DFT results

rev-vdW-DF2 run on the reaction MoH(cyclo[CCHCHCHCH])(CO)3* → MoH(CO)3* + cyclo[CCHCHCHCH]* on Mo(110) (remark: this method missed its lab check; the barrier may be far too high, as the path may not begin at the reactant's lowest pose) finished: activation barrier from the adsorbed reactant = 0.74 eV
rev-vdW-DF2 run on SiN_ads → N_ads + Si_ads on the (0001) surface of ruthenium (remark: this method missed its lab check) finished: activation barrier from the adsorbed reactant = 0.33 eV
RPBE//rev-vdW-DF2 run on surface reaction CH2CO_ads → CH2C_ads + O_ads on single-crystal W(110) finished: activation barrier from the adsorbed reactant = 0.35 eV, energy of the transition state relative to the gas-phase reactant = -1.67 eV
RPBE//rev-vdW-DF2 run on surface reaction NHN_ads → NH_ads + N_ads on single-crystal Ir(211) finished: activation barrier from the adsorbed reactant = 0.98 eV